Computed values

When HgO [P6_3mc] (same cell size and shape as CdO) is calculated with PBEsol, the nearest-neighbor distance averaged over all atoms is 2.171 Å and the average of the 4 shortest interatomic distances from the Hg site is 2.198 Å. When MgLu3O [R-3m] (same cell size and shape as MgGd3O) is calculated with PBEsol, the nearest-neighbor distance averaged over all atoms is 2.606 Å and the average of the 2 shortest interatomic distances from the Lu site is 2.408 Å. When Nb2GaC MAX phase [P6_3/mmc] (+1.5% equibiaxial strain in (0001), other strain components zero) is calculated with r²SCAN, the nearest-neighbor distance averaged over all atoms is 2.363 Å, the min. C–1NN distance is 2.201 Å and the distance from carbon to the furthest atom in its first coordination sphere is 2.201 Å. We ran r²SCAN on Hg3PtSn8 [Pm-3m] (same cell size and shape as Zn3PtSn8) and found that its nearest-neighbor distance averaged over all atoms is 2.804 Å and its average of the 8 shortest interatomic distances from the Hg site is 2.906 Å. When Ti4N3 [Cmmm] (uniaxially strained by -2.25% along [010], zero transverse strain) is calculated with r²SCAN, the nearest-neighbor distance averaged over all atoms is 2.048 Å, the min. Ti–1NN distance is 2.038 Å and the distance from titanium to the furthest atom in its first coordination sphere is 2.113 Å. We ran r²SCAN on cubic perovskite SrFeO3 [Pm-3m] (+3% biaxial strain in the (110) plane, other dimensions held) and found that its nearest-neighbor distance averaged over all atoms is 2.101 Å, its min. O–1NN distance is 1.943 Å and its distance from oxygen to the furthest atom in its first coordination sphere is 1.971 Å. We ran r2SCAN+D3(BJ) on 1T-HfSe2 (under +1.2% shear between [1-100] and [11-20]) and found that its nearest-neighbor distance averaged over all atoms is 2.657 Å, its min. Hf–1NN distance is 2.657 Å and its distance from hafnium to the furthest atom in its first coordination sphere is 2.667 Å. We ran r²SCAN on CoPdAgIn [Pmmm] (under +1.5% shear between [001] and [010]) and found that its nearest-neighbor distance averaged over all atoms is 2.784 Å, its min. Ag–1NN distance is 2.784 Å and its distance from silver to the furthest atom in its first coordination sphere is 2.898 Å. We ran HSE06 on CdInSbSe [R3m] (same cell size and shape as CdGaSbSe) and found that its nearest-neighbor distance averaged over all atoms is 2.623 Å and its average of the 4 shortest interatomic distances from the In site is 2.662 Å. We ran r²SCAN on V4As2CN [P-3m1] (same cell size and shape as V4Au2CN) and found that its nearest-neighbor distance averaged over all atoms is 2.208 Å and its average of the 12 shortest interatomic distances from the As site is 2.840 Å. We ran r²SCAN on Ta2SiC [P6_3/mmc] (same cell size and shape as Ta2GaC) and found that its nearest-neighbor distance averaged over all atoms is 2.345 Å and its average of the 12 shortest interatomic distances from the Si site is 2.937 Å. We ran PBEsol on K2SrO2 [P-3m1] and found that its nearest-neighbor distance averaged over all atoms is 2.546 Å, its unit cell dimension a is 3.787 Å and its average of the 7 shortest interatomic distances from the K site is 3.110 Å. When SnGeSi [P3m1] (+2% equibiaxial strain in (0001), other strain components zero) is calculated with r²SCAN, the nearest-neighbor distance averaged over all atoms is 2.525 Å, the min. Si–1NN distance is 2.359 Å and the distance from silicon to the furthest atom in its first coordination sphere is 2.612 Å. We ran r²SCAN on YbPdAg4 [F-43m] (same cell size and shape as YbPdCu4) and found that its nearest-neighbor distance averaged over all atoms is 2.609 Å and its average of the 6 shortest interatomic distances from the Ag site is 2.471 Å. When TiZr2Si2 [P4/mbm] (same cell size and shape as TiTa2Si2) is calculated with r²SCAN, the nearest-neighbor distance averaged over all atoms is 2.483 Å and the average of the 6 shortest interatomic distances from the Zr site is 2.633 Å. When Hg2AsI2 [P-1] (same cell size and shape as Hg2SbI2) is calculated with r2SCAN+D3(BJ), the nearest-neighbor distance averaged over all atoms is 2.604 Å and the average of the 3 shortest interatomic distances from the As site is 2.513 Å. We ran r²SCAN on YPd2Ge2 [I4/mmm] (uniaxially strained by +1% along [100], zero transverse strain) and found that its nearest-neighbor distance averaged over all atoms is 2.625 Å, its min. Y–1NN distance is 3.251 Å and its distance from yttrium to the furthest atom in its first coordination sphere is 3.324 Å. We ran r²SCAN on Cu3AsSe4 [I-42m] (+4.5% shear strain between [110] and [001]) and found that its nearest-neighbor distance averaged over all atoms is 2.384 Å, its min. Se–1NN distance is 2.373 Å and its distance from selenium to the furthest atom in its first coordination sphere is 2.492 Å. We ran PBEsol on MgNi2Ga [P4/mmm] (same cell size and shape as MgPt2Ga) and found that its nearest-neighbor distance averaged over all atoms is 2.713 Å and its average of the 12 shortest interatomic distances from the Ni site is 2.761 Å. We ran r²SCAN on W3Mo5 [P-4m2] (on the lattice of Ta3Mo5) and found that its nearest-neighbor distance averaged over all atoms is 2.770 Å and its average of the 8 shortest interatomic distances from the W site is 2.772 Å. We ran r²SCAN on BeZnTe2 [Pmn2_1] (uniaxially strained by +2.4% along [001], zero transverse strain) and found that its nearest-neighbor distance averaged over all atoms is 2.512 Å, its min. Be–1NN distance is 2.464 Å and its distance from beryllium to the furthest atom in its first coordination sphere is 2.516 Å. When Rb2LiLuF6 [Fm-3m] (on the lattice of Rb2LiScF6) is calculated with HSE06, the nearest-neighbor distance averaged over all atoms is 2.252 Å and the average of the 6 shortest interatomic distances from the Lu site is 2.129 Å. When Hf2NiSi2 [Immm] (same cell size and shape as Hf2PdSi2) is calculated with r²SCAN, the nearest-neighbor distance averaged over all atoms is 2.543 Å and the average of the 4 shortest interatomic distances from the Ni site is 2.377 Å. When CdI2-type HfS2 (under +4.5% shear between [1-100] and [11-20]) is calculated with r2SCAN+D3(BJ), the nearest-neighbor distance averaged over all atoms is 2.521 Å, the min. S–1NN distance is 2.521 Å and the distance from sulfur to the furthest atom in its first coordination sphere is 2.561 Å. When GaAl3B2P6 [P3m1] (same cell size and shape as GaAl3B2As6) is calculated with r²SCAN, the nearest-neighbor distance averaged over all atoms is 2.249 Å and the average P-site bond length (first coordination sphere) is 2.340 Å. We ran r²SCAN on MgCd3Hg2Te6 [P3m1] (uniaxially strained by +3.6% along [1-100], zero transverse strain) and found that its nearest-neighbor distance averaged over all atoms is 2.861 Å, its min. Hg–1NN distance is 2.870 Å and its distance from mercury to the furthest atom in its first coordination sphere is 2.894 Å. We ran r²SCAN on scheelite-type LuVO4 [I4_1/a] (under +4.5% shear between [100] and [001]) and found that its nearest-neighbor distance averaged over all atoms is 1.814 Å, its min. V–1NN distance is 1.719 Å and its distance from vanadium to the furthest atom in its first coordination sphere is 1.731 Å. We ran r²SCAN on Rb2AuCuSe2 [C2/m] (uniaxially strained by +2% along [100], zero transverse strain) and found that its nearest-neighbor distance averaged over all atoms is 2.741 Å, its min. Au–1NN distance is 2.469 Å and its distance from gold to the furthest atom in its first coordination sphere is 2.631 Å. When TlPd5As [P4/mmm] (on the lattice of CdPd5As) is calculated with r²SCAN, the nearest-neighbor distance averaged over all atoms is 2.581 Å and the average of the 12 shortest interatomic distances from the Tl site is 2.858 Å. We ran r²SCAN on RuIr5 [Cmmm] (+3% equibiaxial strain in (001), other strain components zero) and found that its nearest-neighbor distance averaged over all atoms is 2.737 Å, its min. Ru–1NN distance is 2.747 Å and its distance from ruthenium to the furthest atom in its first coordination sphere is 2.767 Å. We ran HSE06 on RbKSb2S4 [C2] (+1.6% equibiaxial strain in (001), other strain components zero) and found that its nearest-neighbor distance averaged over all atoms is 2.652 Å, its min. Rb–1NN distance is 3.349 Å and its distance from rubidium to the furthest atom in its first coordination sphere is 3.416 Å. When Si4Ge3Sn [Cm] (-3% equibiaxial strain in (001), other strain components zero) is calculated with PBEsol, the nearest-neighbor distance averaged over all atoms is 2.362 Å, the min. Ge–1NN distance is 2.324 Å and the distance from germanium to the furthest atom in its first coordination sphere is 2.576 Å.